Calculated properties

Task: estimate the r2SCAN+rVV10 result for Fm-3m Ag(100) on I41/amd HfSiO4(110).
Answer: shortest interatomic distance across the interface 2.38 Å and interfacial dipole 0.0442 eV

Task: estimate the r²SCAN result for CuScSeS in #12.
Answer: incompressibility 69 GPa

Q: What does r²SCAN give for CdZn3Se4 in #215?
A: The incompressibility is 61 GPa.

Q: What does r2SCAN+rVV10 give for I4/mmm In(110) on Pm-3m VTc(100)?
A: The work of interfacial separation is 3.17 J m⁻², the shortest interatomic distance across the interface is 2.78 Å and the contact potential V_c is 0.130 eV.

Q: What does r2SCAN+rVV10 with HSE06 band edges give for GeS monolayer/Td-MoTe2 (remark: this method failed a lab check: a barrier's change between two contacts, against spectra)?
A: The Schottky barrier to the conduction band is 1.64 eV and the Schottky barrier to the valence band is 0.760 eV.

Q: What does r2SCAN+rVV10 with HSE06 band edges give for Pm-3m Cu3Au(100) on Fm-3m LuN(100) (remark: this method failed a lab check: a barrier's change between two metals on one substrate)?
A: The Schottky barrier to the conduction band is 0.0660 eV and the Schottky barrier to the valence band is 0.998 eV.

Task: estimate the r2SCAN+rVV10 with HSE06 band edges result for C2/c Ta2O5(111) on P63mc MgTe(10-10).
Answer: E_v(film) - E_v(substrate) -2.77 eV and E_c(film) - E_c(substrate) -1.19 eV

Task: estimate the r2SCAN+rVV10 result for Fm-3m Cu (111) grown on P2_1/m In6S7 (001) (remark: this method failed a lab check: work of separation).
Answer: work of interfacial separation 1.29 J m⁻²

Task: estimate the r2SCAN+rVV10 result for Im-3m Na (100) grown on R-3m KNdTe2 (10-14).
Answer: shortest interatomic distance across the interface 3.06 Å and interfacial dipole -0.496 eV

Task: estimate the r2SCAN+rVV10 result for Fm-3m Pt (110) grown on F-43m ZnSe (110) (remark: this method failed a lab check: work of separation).
Answer: work of interfacial separation 2.09 J m⁻²

Q: What does r2SCAN+rVV10 give for I41md NbAs(103) on R-3c NdAlO3(11-20)?
A: The shortest interatomic distance across the interface is 2.07 Å and the interfacial dipole is 0.693 eV.

Q: What does r2SCAN+rVV10 give for P6_3/mmc Nb2GaC (0001) grown on Pnma SrZrO3 (001) (remark: this method failed a lab check: work of separation)?
A: The work of interfacial separation is 2.00 J m⁻².

Q: What does HSE06+SOC give for GaAs/GaAs0.5625P0.375Sb0.0625 on GaAs(110)?
A: The E_c(second layer) - E_c(first layer) is 0.106 eV, the E_v(first layer) - E_v(second layer) is 0.0138 eV, the theoretical band gap of the first layer is 1.30 eV and the theoretical band gap of the second layer is 1.42 eV.

Q: What does r2SCAN+rVV10 with HSE06 band edges give for Tl (0001)/YAlO3 (001)?
A: The Schottky barrier to the conduction band is 3.23 eV.

Task: estimate the r2SCAN+rVV10 result for P6_3/mmc Re (10-10) grown on Cmc2_1 Al4CO4 (010) (remark: this method failed a lab check: work of separation).
Answer: work of interfacial separation 1.89 J m⁻²

Q: What does r²SCAN give for Ru on AlSb(001)?
A: The interfacial energy per unit area (γ_int) is 1.15 J m⁻².